Formula; Space group; Case; Theory; Remark; Smallest-magnitude principal value of the ¹⁴N hyperfine tensor [MHz]; Nitrogen-14 hyperfine interaction tensor eigenvalue with the middle absolute value [MHz]; Largest-magnitude principal component of the nitrogen-14 hyperfine interaction [MHz]; Core-polarization correction to the ¹⁴N Fermi-contact hyperfine coupling [MHz]
wurtzite GaN; P63mc; F on N's site next to In on Ga's site, charge +1, spin 1/2, about Cs symmetry, nucleus: N with 3 Ga at 1.92 Å and 1 In at 2.12 Å, 2.12 Å from the atom with the most spin; DFT-HSE06; this charge is never the stable one; 22.6; 22.8; 34.8; -3.67